DFT results

r2SCAN+rVV10 predicts that the reaction O-H* + Ta(OEt)5 → O-Ta(OEt)4* + EtOH (first ligand exchange) on (101)-oriented alpha-cristobalite SiO2 with a silanol number of 4.9 OH/nm2 (all single silanols) (1.63 nm² surface cell) has a saddle-point distance R(H···O) of the bond formed in the reaction of 1.24 Å, a saddle-point distance R(Ta···O) of the bond formed in the reaction of 2.26 Å, a TS bond length of the scissile O-H bond of 1.15 Å and a TS bond length of the scissile Ta-O bond of 2.10 Å.
r2SCAN+rVV10 gives the reaction O-H* + Nb(OEt)5 → O-Nb(OEt)4* + EtOH (first ligand exchange) on hydroxylated Al2O3(0001) of the α phase, with 15.3 bridging OH groups per nm² (1.37 nm² surface cell) a saddle-point distance R(H···O) of the bond formed in the reaction of 1.66 Å, a saddle-point distance R(Nb···O) of the bond formed in the reaction of 2.11 Å, a TS bond length of the scissile O-H bond of 0.99 Å, a TS bond length of the scissile Nb-O bond of 1.98 Å and a lower bound on the imaginary frequency of the transition state of 1068 cm^-1.